Calculated properties

Calculations on the yttrium ruthenium silicide YRu4Si6 [I-42m, #121] with MS0 yield a formation enthalpy of -0.42 eV/atom.
With PBEsol, we obtain for TiNbCu4Al2 [P4/mmm] (+2% biaxial strain in the (001) plane, other dimensions held) a DOS within ~0.4 eV of EF of 0.615 states/eV per atom, a spin polarisation in the vicinity of the Fermi level of 1.52 %, a highest spin moment of any atom of 0.499 μB and an avg. in-plane stress (+ = tension) of 5.635 GPa.